Crystal	Symmetry	Case	Method	Remark	Result
YPuBr$_{5}$	No. 11	-	r2SCAN+rVV10	-	magnetisation 0.33 T; spin polarisation at Fermi level 100 %
Ga$_{3}$AlSb$_{4}$	No. 215	Pr-on-Ga substitution, in the growth environment that most promotes this defect	r2SCAN+rVV10 with HSE06 band edges	-	formation energy with Fermi level in mid gap 2.56 eV
BaV2TeO8	P21/c	interstitial H, in the growth that favours it most	r2SCAN with HSE06 band edges	-	formation energy with Fermi level in mid gap 0.60 eV
zircon-type scandium(III) phosphate	-	Li interstitial	r2SCAN with HSE06 band edges	further charges may be stable	transition level above valence band (+1/0) 5.44 eV; transition level below conduction band (+1/0) 1.26 eV
NbFeAs	No. 62	(001)-oriented surface, Fe termination above As	DFT (r2SCAN)	-	tensile surface stress averaged over directions 3.1 N/m
Sr3SiO5	I4/mcm	(101) surface, ending in half a plane of O over O and Sr, from the bulk band edges	hybrid DFT (HSE06)	-	ionization potential 5.77 eV
ZrP$_{2}$S$_{6}$	No. 84	F-on-S substitution, on the 4j site with fractional coordinates 0.18, 0.84, 0	r2SCAN with HSE06 band edges	-	transition level above valence band (+1/-1) 1.51 eV; transition level below conduction band (+1/-1) 1.00 eV
DyMoO$_{4}$Cl	No. 12	migration of the Cl vacancy, ion charge: -1, path: the easiest	HSE06 on a learned potential's paths	-	migration barrier 1.14 eV
CdBeTe2	I-42d	Cd on Te's site	hybrid DFT (HSE06)	-	transition level above valence band (-1/-2) 2.37 eV; transition level below conduction band (-1/-2) 0.36 eV
MgGa$_{2}$GeN$_{4}$	No. 121	vacancy on the Ga sublattice	r2SCAN with HSE06 band edges	-	unpaired electrons (charge -2) 1; unpaired electrons (charge -3) 0.00
Mg3N2	Ia-3	Mg vacancy	hybrid DFT (HSE06)	further charges may be stable	transition level above valence band (+4/+3) 0.20 eV; transition level below conduction band (+4/+3) 2.55 eV; transition level above valence band (+3/0) 0.66 eV; transition level below conduction band (+3/0) 2.09 eV; transition level above valence band (0/-1) 1.05 eV; transition level below conduction band (0/-1) 1.71 eV
orthorhombic magnesium germanium nitride	No. 33	H interstitial, in the growth environment that most promotes this defect	r2SCAN with HSE06 band edges	-	formation energy with Fermi level in mid gap 1.40 eV
FeCr$_{2}$Te$_{4}$	No. 12	-	DFT (r2SCAN)	-	nearest neighbours (Cr–Te) 2.74 Å; nearest neighbours (Fe–Te) 2.76 Å
Sr2Co(BO3)2	C2/m	-	r2SCAN+U	-	energy of formation -2.78 eV per atom
shcherbinaite (divanadium pentoxide)	-	vacancy on the vanadium sublattice	r2SCAN+rVV10 with HSE06 band edges	-	unpaired electrons (charge +3) 0.00; unpaired electrons (charge +2) 1; unpaired electrons (charge +1) 0.00; unpaired electrons (charge 0) 1; unpaired electrons (charge -1) 2; unpaired electrons (charge -2) 1
C$_{12}$H$_{12}$HoNaO$_{12}$	No. 20	(021)-oriented surface, HO (out of CHO$_{2}$) termination above O, a half-occupied layer of O, CO (out of CHO$_{2}$) and C$_{2}$H$_{2}$	r2SCAN+rVV10	4f levels left out	calculated gap at face 1.49 eV
Ho(TeO$_{3}$)Cl	No. 62	(101)-oriented surface, O termination above Te and Cl, from the bulk band edges	hybrid DFT (HSE06)	4f levels left out	ionization potential 8.13 eV
magnesium ditantalate	No. 60	Ti-on-Ta substitution, in the growth environment that most promotes this defect	r2SCAN with HSE06 band edges	-	formation energy with Fermi level at valence band top (charge +3) 0.03 eV; formation energy with Fermi level at valence band top (charge +2) 0.18 eV; formation energy with Fermi level at valence band top (charge 0) 1.86 eV; formation energy with Fermi level at valence band top (charge -1) 3.04 eV; formation energy with Fermi level at valence band top (charge -2) 8.38 eV
LiCu2Si	Fm-3m	(111) surface, ending in half a plane of Li over Cu	DFT (r2SCAN)	-	surface energy 1.08 J/m²
Y$_{2}$MoO$_{3}$(SeO$_{3}$)$_{3}$	No. 2	Cl-on-O substitution, 2i site at (0.21, 0.17, 0.95), under the growth conditions most favorable for the defect	r2SCAN with HSE06 band edges	-	formation energy with Fermi level in mid gap 2.05 eV
LaY$_{15}$O$_{24}$	No. 5	-	DFT (r2SCAN)	-	nearest neighbours (Y–O) 2.23 Å; nearest neighbours (La–O) 2.35 Å
strontium magnesium tantalate	No. 164	(10$\bar{1}$0)-oriented surface, a half-occupied layer of SrMgO termination above 2 O	DFT (r2SCAN)	-	mean surface energy 1.25 J/m²; mean tensile surface stress averaged over directions 0.6 N/m
Ga$_{4}$GeSb$_{2}$Te	No. 121	Sb antisite on the Ge site, in the growth environment that most promotes this defect	r2SCAN+rVV10 with HSE06 band edges	-	formation energy with Fermi level at valence band top (charge +1) -0.01 eV; formation energy with Fermi level at valence band top (charge 0) 0.89 eV
In2AsP	P-4m2	Sn on In's site	hybrid DFT (HSE06)	-	transition level above valence band (+1/0) 0.88 eV; transition level below conduction band (+1/0) 0.00 eV